Calculations on gaseous Mo(PMe3) (name: (trimethylphosphine)molybdenum) with PBE0-D3(BJ)//ωB97X-D3(BJ) (remark: a ground state's spin is unsure) yield an E_elec(S=2) − E_elec(S=3) of 0.47 eV.

Calculations on gaseous Mn(OH) (name: hydroxomanganese) with PBE0-D3(BJ)//ωB97X-D3(BJ) (remark: the quintet is spin-contaminated, so the true gap may differ much) yield an E_elec(S=2) − E_elec(S=3) of 0.57 eV.